First-principles data

## K3Mo4O12 (space group P4/mmm)
DFT (r2SCAN) results
formation energy from the elements: -2.20 eV per atom

## lithium indium bromide Li$_3$InBr$_6$ (space group C2/c, monoclinic)
r2SCAN+rVV10 results
formation energy from the elements: -1.44 eV per atom

## aluminum chromium vanadium sulfide AlCrVS$_4$ (space group Pmc2$_1$, orthorhombic)
DFT (r2SCAN) results
crystallographic density D$_x$: 3.23 g/cc
signed distance to the hull of all other phases (positive above): 43 meV/atom
E$_{coh}$: 4.54 eV per atom

## Rb$_2$Ba$_2$Sr$_2$W$_2$O$_{11}$ (space group P1, triclinic)
DFT-PBEsol results
formation energy from the elements: -2.58 eV per atom